DFT results

B2 Ga1 P2 Sb1 (space group P3m1, trigonal), (11-20) slab, 3.6 Å film
functional: DFT (LDA)
remark: doubtful: it includes the strain energy of another functional's geometry
surface formation energy: 0.78 J/m^2

rutile magnesium difluoride, (101) slab, 12.8 Å film
functional: hybrid DFT (HSE06)
mean nearest-neighbour distance: 1.961 Å
slab thickness between the outermost nuclei: 11.66 Å
shortest nearest-neighbor distance: 1.893 Å

Ca3 Rh1 Sr1 (space group P-1, triclinic)
functional: DFT-PBEsol
average volume per atom: 34.3 A^3/atom

Cr2 H4 K2 Mg1 O10 (space group P-1, triclinic), point defect Se<sub>O</sub> (site 2 of 5), 1 in 20
functional: TM
calculated largest energy gap near the Fermi level: 1.895 eV
calculated energy of the lowest unoccupied state relative to the highest occupied state: 1.895 eV

Al4 Au1 Pd1 Y2 (space group Amm2, orthorhombic)
functional: DFT (r2SCAN)
DOS near E<sub>F</sub> (about ±0.2 eV): 0.239 states/eV per atom

Ir2 V1 W1 (space group P4/mmm, tetragonal), neutral point defect v<sub>W</sub>, 32-atom cell, from the pure elements
functional: DFT-PBEsol
formation enthalpy: 2.89 eV

Pd3Au4 (space group Immm), (010) surface, 7.9 Å film
functional: DFT (r2SCAN)
surface formation energy: 1.47 J/m^2

As1 Cs1 K2 O4 (space group I-42m, tetragonal), (100) slab, 12.7 Å film
functional: hybrid DFT (HSE06)
mean nearest-neighbour distance: 2.086 Å
slab thickness between the outermost nuclei: 10.99 Å
shortest nearest-neighbor distance: 1.677 Å

As3 Ga5 In1 N3 (space group P3m1, trigonal), point defect Si<sub>N</sub> (site 1 of 3), 1 in 12
functional: DFT (r2SCAN)
remark: doubtful: the moment doesn't fit the electron count, so bands are partly filled on this k-mesh
net magnetic moment of the simulation cell (spin only): 0.778 μ_B
maximum atom-resolved spin moment: 0.094 μ_B

Pt1 Ti1 (space group P4/mmm, tetragonal), neutral point defect V<sub>Pt</sub>, 32-atom cell
functional: DFT (r2SCAN)
mean outward relaxation of the nearest neighbours around the defect: -0.027 Å
largest host-atom relaxation distance: 0.174 Å

B1 Mg2 N3 Zn1 (space group I4/mmm, tetragonal)
functional: DFT (LDA)
DOS near E<sub>F</sub> (about ±0.4 eV): 0.119 states/eV per atom

Ti5MoRu4 (space group P4/mmm)
functional: DFT-PBEsol
average volume per atom: 14.4 A^3/atom

S8 Ta1 Zr3 (space group R-3m, rhombohedral), atomically thin sheet, 3 layers
functional: r2SCAN+D3(BJ)-ATM
cleavage energy E<sub>cl</sub>: 0.29 J/m^2

Sc4SnS3 (space group Cmmm)
functional: DFT-PBEsol
DOS near E<sub>F</sub> (about ±0.4 eV): 0.463 states/eV per atom

LiAg2SbS4 (space group I-4), neutral Ag vacancy (site 2 of 2), 32-atom cell
functional: DFT (r2SCAN)
mean outward relaxation of the nearest neighbours around the defect: -0.116 Å
largest host-atom relaxation distance: 0.123 Å

Cd4HgSTe4 (space group R3m), (11-20) surface, 4.5 Å film
functional: HISS
calculated band gap: 2.87 eV